DFT results

* Nb₃Te₂ [I4/mmm, tetragonal]: r2SCAN lowest plasma frequency ωp along any direction 1.22 eV, largest plasma energy ħω_p along any direction 4.90 eV, intraband plasma frequency for a-axis polarisation 4.90 eV, plasma energy along the b direction 4.90 eV, plasma frequency along the c axis 1.22 eV, rms group velocity of electrons at the Fermi energy 5.50 10⁵ m/s
* Nb4AlC2 [P63/mmc]: r2SCAN lowest plasma frequency ωp along any direction 1.25 eV, largest plasma energy ħω_p along any direction 4.26 eV, ρλ product 23.0 10⁻¹⁶ Ω m², resistivity times electron mean free path along the axis where the product is smallest 16.2 10⁻¹⁶ Ω m², resistivity scaling figure of merit ρ0 × λ (worst axis) 147.1 10⁻¹⁶ Ω m², rms group velocity of electrons at the Fermi energy 5.31 10⁵ m/s
* Ta2N [P-31m]: r2SCAN+rVV10 lowest plasma frequency ωp along any direction 3.27 eV, largest plasma energy ħω_p along any direction 5.19 eV, intraband plasma frequency for a-axis polarisation 3.27 eV, plasma energy along the b direction 3.27 eV, plasma frequency along the c axis 5.19 eV, rms group velocity of electrons at the Fermi energy 5.30 10⁵ m/s
* titanium tritelluride [P2₁/m, monoclinic]: r2SCAN+rVV10 lowest plasma frequency ωp along any direction 0.79 eV, largest plasma energy ħω_p along any direction 5.71 eV, intraband plasma frequency for a-axis polarisation 5.71 eV, plasma energy along the b direction 2.60 eV, plasma frequency along the c axis 1.16 eV, rms group velocity of electrons at the Fermi energy 6.51 10⁵ m/s
* Ni₇Sr₃N₄ [Immm, orthorhombic]: PBEsol lowest plasma frequency ωp along any direction 0.41 eV, largest plasma energy ħω_p along any direction 3.12 eV, intraband plasma frequency for a-axis polarisation 2.04 eV, plasma energy along the b direction 3.12 eV, plasma frequency along the c axis 0.41 eV, rms group velocity of electrons at the Fermi energy 1.91 10⁵ m/s
* ZrVSi [P4/nmm]: r2SCAN lowest plasma frequency ωp along any direction 2.63 eV, largest plasma energy ħω_p along any direction 4.08 eV, intraband plasma frequency for a-axis polarisation 4.08 eV, plasma energy along the b direction 4.08 eV, plasma frequency along the c axis 2.63 eV, rms group velocity of electrons at the Fermi energy 4.44 10⁵ m/s
* Pd4ZnAl3 [R3]: r2SCAN lowest plasma frequency ωp along any direction 5.50 eV, largest plasma energy ħω_p along any direction 5.61 eV, intraband plasma frequency for a-axis polarisation 5.61 eV, plasma energy along the b direction 5.61 eV, plasma frequency along the c axis 5.50 eV, rms group velocity of electrons at the Fermi energy 6.48 10⁵ m/s
* Cu₁₅Ca₂Li₂ [R3̄m, rhombohedral]: r2SCAN lowest plasma frequency ωp along any direction 4.99 eV, largest plasma energy ħω_p along any direction 5.90 eV, intraband plasma frequency for a-axis polarisation 4.99 eV, plasma energy along the b direction 4.99 eV, plasma frequency along the c axis 5.90 eV, rms group velocity of electrons at the Fermi energy 6.84 10⁵ m/s